Simulation summary

formula & method & remark & formation energy (against CH4(g), H2O(g) and H2(g)) [eV] \\
\hline
CH₃C(O)O on Pt(111) & r²SCAN+rVV10//rev-vdW-DF2 & the same calculation in rev-vdW-DF2 missed its lab check & 2.05 \\